Computed values

Crystal, Symmetry, System, Method, Remark, Result
near-interface Si dangling bond with three N back-bonds at Si3N4 on both polar faces of GaN, -, "1.0 Å into the amorphous Si3N4 from interface 2, the N face, (000-1), of GaN against Si3N4, total charge 0, reaction: Si-H → bare Si + H on a nearby anion", r²SCAN, one path at one site in one model; the bonds that change differ from those named; not checked against measurements, forward energy barrier 1.85 eV; reverse barrier 0.54 eV; ΔE_rxn 1.31 eV
the gas-phase reaction SnMe4 → SnMe3 + Me, -, -, CCSD(T)//PBE0-D3(BJ), -, "bond dissociation enthalpy, ΔH_298 294.6 kJ/mol"
bond scission of adsorbed SiH3SiH that gives SiH3* and SiH* on the Si-terminated (110) surface of Mo3Si, -, -, harmonic transition-state theory on optB88-vdW//rev-vdW-DF2, the same calculation in rev-vdW-DF2 missed its lab check on barriers, "log10 of the reverse rate constant in s⁻¹ at 300 °C, per site at unit coverages 8.7"
"Ni(111) slab, initially bare, with Cl surface coverage of 4.8 atoms per square nanometre", -, "removal of one surface atom as NiCl2(g), 0.62 nm² cell", rev-vdW-DF2//r2SCAN+rVV10, not checked against measurements; an upper bound; its electronic state is in doubt, "E_removal (easiest site found, any ligands from the surface) 4.97 eV"
gaseous Co(allyl), -, name: (allyl)cobalt, r2SCAN-D4//ωB97X-D3(BJ), not checked against measurements, VIE 6.65 eV; adiabatic ionisation potential (AIP) 6.54 eV; vertical electron affinity (VEA) 0.93 eV
the reaction CH2OH* → HCHO* + H* on Si-terminated tetragonal MoSi2(112), -, -, harmonic transition-state theory on optB88-vdW//rev-vdW-DF2, the same calculation in rev-vdW-DF2 missed its lab check on barriers, "log10 of the rate constant of the forward reaction in s⁻¹ at 200 °C 2.5; log10 of the rate constant of the forward reaction in s⁻¹ at 300 °C 4.1; log10 of the rate constant of the forward reaction in s⁻¹ at 400 °C 5.2; log10 of the reverse rate constant in s⁻¹ at 300 °C, per site at unit coverages -1.7"
"bare, unpassivated (-111) surface of the monoclinic polymorph of ZrO2", -, "surface Zr atom (bonded to 6 O, and to N of the adsorbate; 1.3 Å below the adsorbate-free surface's top heavy atom; one of 2 alike) beside reacted SiMe3(NHSiMe3) (split into C3H9Si (on O) and C3H10NSi (on Zr)), coverage 0.75 per nm²", PBEsol ΔSCF on r2SCAN+rVV10 geometries, "its lab check passed, but had no case like this; its calibration, in a metal, may not carry over; other products may be lower; less sure for a transition metal in a compound", Zr 3d5/2 core-electron binding energy (CEBE) from the adsorbate-free substrate's vacuum level on a scale anchored to one measured line 186.37 eV
clean Ru(0001), -, "reaction [C4H9S]* + Ru(chd)(CO)3 → [C4H9S]Ru(chd)(CO)2* + CO (Ru(chd)(CO)3 = tricarbonyl(1,3-cyclohexadiene)ruthenium) at a full inhibitor layer of butanethiol (bound by BuSH → C4H9S* + ½ H2; 5.7 per nm²), 1.57 nm² cell", rev-vdW-DF2//r2SCAN+rVV10, "not checked against measurements; from a constrained structure, not a true saddle", transition-state energy referenced to the reactants at infinite separation 6.35 eV; barrier height measured from the adsorbed state 6.74 eV
elementary step BH3* → BH2* + H* on O-covered Mo(110) with 8.0 preadsorbed O atoms per nm², -, 1.12 nm² cell, r2SCAN+rVV10//rev-vdW-DF2, the same calculation in rev-vdW-DF2 missed its lab check on clean surfaces' barriers; any barrier to entering the layer is left out, energy of the activated complex relative to the reactant in the gas phase -1.99 eV
Y-substituted wurtzite AlN (8.33% cation-site substitution), -, "(0001) film at +2% biaxial strain, one quasi-random Al44Y4N48 cell, single domain", GGA-PBEsol, the same calculation in r2SCAN+rVV10 missed its lab check, "piezoelectric strain coefficient d33,f of a clamped thin film, normal to the film plane 8.77 pm/V"
amorphous indium gallium zinc oxide with an atomic ratio of In:Ga:Zn = 1:1:4, -, "O atom (neighbours Ga at 1.82 Å (which has 4 O), Zn at 1.98 Å (4 O), Zn at 2.04 Å (4 O), Zn at 2.13 Å (5 O)), defect-free, quenched sample 3, 1 eV broadening, energy scale calibrated to ZnO's measured peak", LAK with a full core hole on r2SCAN geometries, such values missed their lab check; a learned potential made the glass, "O K-edge XANES onset energy at σ = 0.25 Mb 532.26 eV; O K-edge XAS centroid (528–548 eV) 538.74 eV; X-ray absorption peak energy Ep (O K edge, 1st of 2 peaks) 535.8 eV; O K-edge photoabsorption peak location (no. 2 of 2) 538.7 eV"
reaction AlH(CH3CH(CH3)O)* → Al(CH3CH(CH3)O)* + H* on Al-terminated Al3Ti(110), -, -, r2SCAN+rVV10//rev-vdW-DF2, this method puts whole depositions too far uphill, ΔEr (each adsorbed species calculated separately) 0.55 eV
reaction of adsorbed SiCl with adsorbed H to form adsorbed HCl and adsorbed Si on Si-terminated PtSi(011) (indexed with b < a < c), -, -, harmonic transition-state theory on RPBE//rev-vdW-DF2, -, "log10(kf/s⁻¹) at 200 °C, per site at unit coverages -6.1; log10(kf/s⁻¹) at 300 °C, per site at unit coverages -2.7; log10(kf/s⁻¹) at 400 °C, per site at unit coverages -0.3; log10 of the reverse rate constant in s⁻¹ at 300 °C, per site at unit coverages 9.6"
gas-phase reaction SnCl3(OtBu) → SnCl3 + OtBu, -, -, a collision-limit estimate on CCSD(T)//PBE0-D3(BJ), not checked against measurements, log10 of an upper bound on the high-pressure rate constant in s⁻¹ at 200 °C -16.3; log10 of an upper bound on the high-pressure rate constant in s⁻¹ at 300 °C -10.0; log10 of an upper bound on the high-pressure rate constant in s⁻¹ at 400 °C -5.6
gas-phase reaction MoOF4 + SiH3NHSiH3 → Mo(N(SiH3)2)(OH)F4, -, second reactant: a molecular model of an imide bridge; surface modeled: silicon nitride, PW6B95-D3(BJ)//ωB97X-D3(BJ), not checked against measurements, enthalpic barrier at 298 K from infinitely separated reactants along the singlet reaction path 142.3 kJ/mol
amorphous indium gallium zinc oxide with an atomic ratio of In:Ga:Zn = 4:1:1, -, "O atom (neighbours Ga at 1.96 Å (which has 5 O), In at 2.19 Å (6 O), In at 2.19 Å (5 O), In at 2.32 Å (7 O); 3.99 Å from the defect) at an O vacancy holding one H (charge -1; as H on metal; the missing O was bonded to 3 In and 1 Zn; nearest metals Ga at 1.7 Å, In at 1.7 Å, In at 2.5 Å, In at 2.9 Å and Zn at 3.2 Å)", HSE06 ΔSCF on r2SCAN geometries, "not checked against measurements; a learned potential made the glass; metals trap two of the electrons, and in HSE06 such forms are almost never as stable as charge +1; without the cell's charged background, about 0.2 eV higher per unit of positive charge", O 1s XPS binding energy shift vs. the mean over O atoms in the defect-free film -0.44 eV
[Hf(C4H3O6)(OH)3(H2O)]²⁻ dianion in the aqueous phase, -, "distorted octahedral, singlet, ligand bound by 1 alcohol O and 1 carboxyl O, protonated at alcohol O; ligand, in any protonation state: L-tartrate", B3LYP-D4/C-PCM with no outer waters, -, bond length from Hf to the ligand's alcohol O 2.068 Å; Hf–O_carboxyl bond distance 2.235 Å; minimum Hf–OH bond distance 2.034 Å; d_max(Hf–OH) 2.064 Å; Hf–OH2 bond length 2.317 Å
electron-induced heterolytic cleavage of an isolated N2F4 molecule into NF2⁺ and NF2⁻ ions, -, parent molecule: tetrafluorohydrazine, r2SCAN-D4//ωB97X-D3(BJ), not checked against measurements, reaction threshold energy from thermochemistry at 0 K 11.45 eV
diamond cubic Si, -, "complex formed by substitutional nitrogen and substitutional gold, charge +1, spin 1/2, about C1 symmetry, nucleus: Si with 4 Si at 2.35 to 2.36 Å, 7.84 Å from the atom with the most spin", r2SCAN on HSE06 geometries, the isotropic part lacks core polarization, isotropic hyperfine constant a(²⁹Si) -18.5 MHz; A_dip(²⁹Si) (A∥ = A_iso + 2A_dip) -4.27 MHz
amorphous InGaZnO4 with 6.9 OH per 100 Å² of surface, -, "Mo(CO)6 adsorbed, 1.16 nm² cell", transition-state theory on HSE06-D3(BJ)//r2SCAN+rVV10, not checked against measurements; one patch of a glass that a learned potential made; the slab has a lower form, Arrhenius E_des for intact molecular desorption at 250 °C 0.73 eV; base-10 logarithm of the rate constant for desorption of the intact molecule in s⁻¹ at 150 °C 8.3; base-10 logarithm of the rate constant for desorption of the intact molecule in s⁻¹ at 250 °C 10.0; base-10 logarithm of the rate constant for desorption of the intact molecule in s⁻¹ at 350 °C 11.1; base-10 logarithm of the rate constant for desorption of the intact molecule in s⁻¹ at 450 °C 11.9
the gas-phase ion-pair formation e⁻ + NbO(OMe) → Nb(OMe)⁺ + O⁻ + e⁻, -, -, PBE0-D3(BJ)//ωB97X-D3(BJ), not checked against measurements, reaction threshold energy from thermochemistry at 0 K 12.07 eV
gas-phase reaction Be(OtBu)2 → Be(OH)(OtBu) + Me2C=CH2, -, -, transition-state theory on CCSD(T)//PBE0-D3(BJ), not checked against measurements, "common logarithm of the unimolecular rate coefficient in the high-pressure limit (s⁻¹), 200 °C -15.5; common logarithm of the unimolecular rate coefficient in the high-pressure limit (s⁻¹), 300 °C -10.4; common logarithm of the unimolecular rate coefficient in the high-pressure limit (s⁻¹), 400 °C -6.7"
amorphous indium gallium zinc oxide with an atomic ratio of In:Ga:Zn = 1:4:1, -, "O atom (bonded to 1 In and 2 Ga; to 1 In and 3 Ga without the defect; 3.29 Å from the defect) at interstitial H (charge +1; as a hydroxyl; nearest metals Ga at 2.4 Å, Ga at 2.5 Å, Ga at 2.6 Å, Ga at 2.6 Å and In at 2.7 Å)", r²SCAN, such values missed their lab check; a learned potential made the glass, electric quadrupole coupling constant C_Q of the O-17 nucleus 2.28 MHz; EFG tensor asymmetry 0.29
the gas-phase dissociative ionization e⁻ + RuH2(PF3)3 → RuH(PF3)3 + H⁺ + 2 e⁻, -, -, PBE0-D3(BJ)//ωB97X-D3(BJ), not checked against measurements, reaction threshold energy from thermochemistry at 0 K 16.64 eV
isolated neutral Ca–Hf diatomic system, -, lowest electronic state found, scalar-relativistic r2SCAN, -, highest occupied molecular orbital energy at a separation of 0.7 Å -4.75 eV; highest occupied molecular orbital energy at a separation of 0.8 Å -4.81 eV; highest occupied molecular orbital energy at a separation of 0.9 Å -4.33 eV; highest occupied molecular orbital energy at a separation of 1 Å -4.30 eV; highest occupied molecular orbital energy at a separation of 1.1 Å -3.77 eV; highest occupied molecular orbital energy at a separation of 1.2 Å -3.85 eV
amorphous SiO2 with 4.1 OH per 100 Å² of surface, -, "reaction O-[C3H9Si]* + Si2Cl6 → O-Si(SiCl3)Cl2* + [C3H9Si]Cl at a full inhibitor layer of (dimethylamino)trimethylsilane (bound by SiMe3(NMe2) + H* → SiC3H9* + C2H7N; 2.8 per nm²), less one molecule per cell,, 1.45 nm² cell", rev-vdW-DF2//r2SCAN+rVV10, not checked against measurements; a higher saddle may lie on the way; one patch of a glass that a learned potential made; the slab has a lower form, transition-state energy referenced to the reactants at infinite separation 1.92 eV; barrier height measured from the adsorbed state 2.43 eV
MoBe12, #139, r2SCAN structure, HSE06 + Boltzmann transport with a constant mean free path, the same calculation in r2SCAN missed its lab check; the mean Hall coefficient's sign depends on the scattering that is assumed, "normal Hall coefficient at 295 K (low field along a, negative for n-type conduction) -1.22 ×10⁻¹⁰ m³/C; low-field ordinary Hall coeff. (295 K, B ∥ c, n-type negative) -3.10 ×10⁻¹⁰ m³/C; directionally averaged low-field Hall coefficient R0 at T = 295 K -1.84 ×10⁻¹⁰ m³/C"
reaction H2O2 + SiH(OH)2(GeH3) → H2O + Si(OH)3(GeH3) in aqueous solution, -, "undissociated molecules at 1 mol/L in pure water, no explicit solvent", r2SCAN-D4/SMD//B3LYP-D4, checked against only a few measurements, change in Gibbs energy on reaction at 25 °C -445.9 kJ/mol
diamond-cubic Ge, -, "germanium self-interstitial, at the measured lattice, charge +1, spin 1/2, about Cs symmetry, nucleus: Ge with 4 Ge at 2.43 to 2.50 Å, 3.63 Å from the atom with the most spin", HSE, this charge is never the stable one; the isotropic part lacks core polarization, ⁷³Ge principal hyperfine coupling constant of smallest magnitude -20.1 MHz; ⁷³Ge principal hyperfine coupling constant of intermediate magnitude -20.5 MHz; ⁷³Ge A-tensor eigenvalue of largest magnitude -31.0 MHz
gas-phase ion-pair formation e⁻ + CH2=C=O → CO⁺ + CH2⁻ + e⁻, -, parent molecule: ketene, CCSD(T)//ωB97X-D3(BJ), not checked against measurements, reaction threshold energy from thermochemistry at 0 K 16.63 eV
"Si0.5Ge0.5(100)-(2×1) with one H per dimer atom, after substituting Cl for 6.5 H per nm²", -, "reaction H(surface) + HCl(g) → Cl(surface) + H2(g), 1.23 nm² cell", r2SCAN+rVV10, this method missed its lab check on metals; one random arrangement of the alloy, average reaction energy from zero to this coverage -0.71 eV; average ΔE of reaction over the coverage range from 4.9 per nm² to the present coverage -0.55 eV
isolated neutral Zr–Tc diatomic system, -, "lowest electronic state found, head-on collision, by centre-of-mass energy", scalar-relativistic LDA, not checked against measurements, closest-approach distance at 1 eV 1.545 Å; closest-approach distance at 3 eV 1.516 Å; closest-approach distance at 10 eV 1.436 Å; closest-approach distance at 30 eV 1.305 Å; closest-approach distance at 100 eV 1.103 Å; closest-approach distance at 300 eV 0.899 Å